With MACE-MPA-0 (machine-learned potential), we obtain for Ti3Te2Se2 in Pm a bulk modulus of 47 GPa.